Relaxed structures from a DFT study of GaEt3 adsorbed on chlorinated rutile TiO2(110), with 2.6 terminal Cl and 2.6 bridging Cl per nm²

They can include metastable forms and reference structures, such as a clean host or a free molecule. Learned potentials proposed many of the starting structures, and made any amorphous part.

A slab (C6Cl6GaH27O75Ti36), relaxed in r2SCAN+rVV10 with the first 54 atoms held:
151
Lattice="10.9719 0 0 3.3121 10.4601 0 0 0 32" pbc="T T F"
H 0.694 0.504 5
H 3.074 2.247 5
H 5.455 3.991 5
H 7.835 5.734 5
H 10.216 7.477 5
H 12.597 9.221 5
H 6.2 1.511 5.433
O 2.484 1.582 5.391
O 4.865 3.325 5.391
H 8.581 3.255 5.433
H 10.962 4.998 5.433
O 7.245 5.068 5.391
H 2.371 6.741 5.433
O 9.626 6.812 5.391
H 4.751 8.485 5.433
O 12.007 8.555 5.391
H 7.132 10.228 5.433
O 3.415 10.299 5.391
O 6.676 0.872 6.001
O 9.057 2.615 6.001
O 11.438 4.358 6.001
O 2.846 6.102 6.001
O 5.227 7.845 6.001
O 7.608 9.588 6.001
Ti 0 0 7.27
Ti 5.486 0 7.27
O 9.032 0.152 7.27
O 4.321 1.591 7.27
Ti 2.381 1.743 7.27
Ti 7.867 1.743 7.27
O 11.413 1.895 7.27
O 6.701 3.335 7.27
Ti 4.761 3.487 7.27
Ti 10.247 3.487 7.27
O 2.821 3.639 7.27
O 9.082 5.078 7.27
Ti 1.656 5.23 7.27
Ti 7.142 5.23 7.27
O 5.202 5.382 7.27
O 11.463 6.821 7.27
Ti 4.037 6.973 7.27
Ti 9.523 6.973 7.27
O 7.583 7.125 7.27
O 2.871 8.565 7.27
Ti 6.417 8.717 7.27
Ti 11.903 8.717 7.27
O 9.963 8.869 7.27
O 5.252 10.308 7.27
O 6.676 0.872 8.538
O 9.057 2.615 8.538
O 11.438 4.358 8.538
O 2.846 6.102 8.538
O 5.227 7.845 8.538
O 7.608 9.588 8.538
O 0.032 -0.001 9.299
O 2.419 1.745 9.326
O 4.766 3.454 9.327
O 7.156 5.209 9.306
O 9.548 6.967 9.31
O 11.904 8.697 9.31
Ti 1.257 0.895 10.448
Ti 13.108 9.58 10.42
O 8.634 0.711 10.545
Ti 6.689 0.858 10.537
O 11.009 2.45 10.549
Ti 9.075 2.61 10.503
Ti 5.916 4.315 10.517
Ti 11.463 4.344 10.543
O 4.797 5.943 10.547
Ti 2.851 6.101 10.512
Ti 8.339 6.084 10.453
O 7.181 7.681 10.544
Ti 10.695 7.811 10.534
O 3.297 7.997 10.542
Ti 7.615 9.581 10.502
O 4.758 1.01 10.584
Ti 3.635 2.643 10.639
O 7.144 2.755 10.583
O 2.414 4.198 10.556
O 9.509 4.492 10.568
O 11.884 6.243 10.551
Ti 5.239 7.83 10.584
O 9.568 9.431 10.554
O 5.682 9.734 10.559
O 10.962 0.007 11.83
O 7.164 5.218 11.803
O 11.934 8.726 11.837
O 2.378 1.724 11.89
O 4.778 3.488 11.87
O 9.541 6.966 11.863
O 2.836 6.108 12.517
O 7.614 9.567 12.529
O 6.723 0.859 12.615
O 9.12 2.575 12.643
O 11.471 4.321 12.564
O 5.221 7.838 12.569
Ti 7.155 5.221 13.574
Ti 11.906 8.729 13.618
Ti 3.325 10.458 13.599
Ti 2.405 1.722 13.729
Ti 7.883 1.737 13.704
Ti 10.38 3.586 13.834
O 9.085 5.054 13.803
O 5.258 5.378 13.798
Ti 3.963 6.912 13.762
Ti 9.546 6.959 13.755
O 7.584 7.073 13.82
Ti 6.476 8.728 13.8
O 4.333 1.588 13.918
O 6.735 3.332 13.862
O 2.828 3.579 13.92
O 11.487 6.869 13.911
O 2.868 8.586 13.928
O 9.999 8.851 13.869
O 5.218 10.271 13.854
Ti 8.694 10.371 13.903
O 9.064 0.128 13.956
O 11.445 1.864 13.987
Ti 4.795 3.505 14.026
Ti 1.738 5.245 13.961
O 2.92 6.045 15.009
O 7.594 9.536 15.016
O 11.43 4.491 15.161
Cl 6.685 0.767 15.69
Cl 9.046 2.716 15.677
Cl 5.267 7.771 15.672
H 3.378 10.16 16.133
Cl 9.32 6.808 16.236
Cl 4.905 3.7 16.257
Cl 2.554 1.362 16.439
H 12.699 7.534 16.426
H 11.339 2.177 16.667
Ga 11.176 5.499 16.906
C 0.215 0.065 17.152
C 0.904 1.399 17.199
C 12.424 6.968 17.319
H 3.339 5.894 17.485
H 10.198 0.165 17.607
H 4.09 9.757 17.68
H 11.803 7.633 17.933
H 9.906 3.53 18.033
C 2.692 6.527 18.093
H 1.097 1.721 18.219
C 10.558 4.335 18.367
H 3.29 7.381 18.423
H 11.453 3.878 18.799
H 8.939 5.644 19.018
H 2.422 5.962 18.989
C 9.854 5.202 19.416
H 10.49 6.023 19.759
H 9.58 4.616 20.297

A slab (C6Cl6GaH27O75Ti36, net moment 2 μB), relaxed in r2SCAN+rVV10 with the first 54 atoms held:
151
Lattice="10.9719 0 0 3.3121 10.4601 0 0 0 32" pbc="T T F"
H 0.694 0.504 5
H 3.074 2.247 5
H 5.455 3.991 5
H 7.835 5.734 5
H 10.216 7.477 5
H 12.597 9.221 5
H 6.2 1.511 5.433
O 2.484 1.582 5.391
O 4.865 3.325 5.391
H 8.581 3.255 5.433
H 10.962 4.998 5.433
O 7.245 5.068 5.391
H 2.371 6.741 5.433
O 9.626 6.812 5.391
H 4.751 8.485 5.433
O 12.007 8.555 5.391
H 7.132 10.228 5.433
O 3.415 10.299 5.391
O 6.676 0.872 6.001
O 9.057 2.615 6.001
O 11.438 4.358 6.001
O 2.846 6.102 6.001
O 5.227 7.845 6.001
O 7.608 9.588 6.001
Ti 0 0 7.27
Ti 5.486 0 7.27
O 9.032 0.152 7.27
O 4.321 1.591 7.27
Ti 2.381 1.743 7.27
Ti 7.867 1.743 7.27
O 11.413 1.895 7.27
O 6.701 3.335 7.27
Ti 4.761 3.487 7.27
Ti 10.247 3.487 7.27
O 2.821 3.639 7.27
O 9.082 5.078 7.27
Ti 1.656 5.23 7.27
Ti 7.142 5.23 7.27
O 5.202 5.382 7.27
O 11.463 6.821 7.27
Ti 4.037 6.973 7.27
Ti 9.523 6.973 7.27
O 7.583 7.125 7.27
O 2.871 8.565 7.27
Ti 6.417 8.717 7.27
Ti 11.903 8.717 7.27
O 9.963 8.869 7.27
O 5.252 10.308 7.27
O 6.676 0.872 8.538
O 9.057 2.615 8.538
O 11.438 4.358 8.538
O 2.846 6.102 8.538
O 5.227 7.845 8.538
O 7.608 9.588 8.538
O 0.032 0.012 9.294
O 2.416 1.743 9.331
O 4.76 3.458 9.328
O 7.158 5.219 9.308
O 9.536 6.975 9.31
O 11.9 8.706 9.3
Ti 13.095 9.574 10.387
Ti 1.262 0.907 10.463
Ti 6.688 0.856 10.474
Ti 9.065 2.617 10.504
O 2.422 4.199 10.547
Ti 5.928 4.327 10.48
Ti 11.471 4.346 10.512
Ti 2.852 6.106 10.534
Ti 8.366 6.103 10.5
O 11.891 6.255 10.532
Ti 5.239 7.838 10.524
O 3.297 8.002 10.542
Ti 7.616 9.586 10.47
O 8.627 0.71 10.555
O 4.751 1.008 10.595
O 11.006 2.45 10.564
O 7.134 2.755 10.564
O 9.503 4.495 10.561
O 4.806 5.954 10.559
O 7.17 7.686 10.56
Ti 10.664 7.783 10.591
O 9.561 9.438 10.573
O 5.683 9.739 10.561
Ti 3.64 2.648 10.679
O 7.152 5.221 11.813
O 9.536 6.962 11.85
O 11.925 8.741 11.82
O 3.322 10.428 11.819
O 2.382 1.727 11.906
O 4.8 3.479 11.874
O 11.482 4.386 12.492
O 2.852 6.108 12.514
O 6.677 0.882 12.642
O 9.042 2.59 12.604
O 5.224 7.884 12.611
O 7.598 9.568 12.588
Ti 7.146 5.229 13.577
Ti 11.894 8.739 13.596
Ti 3.323 10.447 13.582
Ti 7.874 1.75 13.705
Ti 10.406 3.61 13.738
Ti 2.359 1.768 13.781
O 11.373 1.871 13.811
O 9.061 5.068 13.814
O 5.244 5.382 13.825
Ti 3.913 6.889 13.805
Ti 6.417 8.688 13.763
Ti 8.728 10.404 13.833
O 9.057 0.154 13.921
O 6.754 3.352 13.916
O 2.858 3.621 13.87
O 11.489 6.892 13.862
O 7.585 7.1 13.875
O 2.839 8.581 13.898
O 9.973 8.87 13.866
O 4.301 1.58 13.962
Ti 4.775 3.51 14.042
Ti 1.678 5.253 13.978
Ti 9.548 6.945 13.983
O 5.223 10.315 13.958
O 11.432 4.392 14.997
O 2.861 6.106 15.045
O 7.591 9.593 15.164
Cl 6.719 0.776 15.681
Cl 9.133 2.743 15.75
Cl 5.27 7.761 15.683
H 3.381 9.819 16.026
Cl 9.599 6.843 16.226
Cl 4.859 3.66 16.275
Cl 1.905 2.088 16.355
H 4.236 0.659 16.537
H 6.147 10.053 16.536
C 7.233 10.077 16.483
H 12.699 10.045 16.607
C 13.752 10.161 16.877
Ga 10.801 1.591 17.243
H 7.508 8.23 17.566
C 7.844 9.265 17.594
H 8.932 9.281 17.554
H 10.626 4.67 17.71
H 2.956 8.228 17.869
C 3.138 9.284 18.082
H 12.198 4.194 18.325
H 4.192 9.381 18.353
H 7.525 9.713 18.539
C 11.13 4.191 18.55
C 10.612 2.773 18.783
H 9.549 2.78 19.044
H 13.517 9.554 18.959
H 10.971 4.816 19.433
H 11.135 2.294 19.617

The free adsorbate (C6GaH15), relaxed in r2SCAN+rVV10:
22
C6GaH15
Ga -0.308 -0.277 0.264
C 1.694 -2.452 0.449
C 0.626 -1.707 1.25
H 2.198 -3.219 1.043
H 1.266 -2.948 -0.425
H 2.464 -1.772 0.078
H 1.064 -1.252 2.146
H -0.129 -2.404 1.631
C 1.427 1.281 -1.412
C 0.312 0.231 -1.539
H 2.281 0.9 -0.846
H 1.807 1.595 -2.389
H 1.08 2.183 -0.901
H -0.514 0.637 -2.129
H 0.688 -0.644 -2.075
C -2.465 1.754 0.226
C -1.754 0.747 1.13
H -1.765 2.483 -0.19
H -2.946 1.262 -0.622
H -3.24 2.315 0.757
H -2.47 0.035 1.555
H -1.314 1.253 1.998
